Simulation summary

r2SCAN on r2SCAN+rVV10 geometries run on fluorinated monoclinic ZrO2(001), with 7.5 bridging F per nm², surface Zr atom (bonded to 4 O and 2 F; 1.1 Å below the surface's top heavy atom; one of 4 alike) finished: Bader atomic charge q(Zr) in the electronic ground state = 2.66 e, final-state Bader charge of Zr, including the core-hole charge = 2.74 e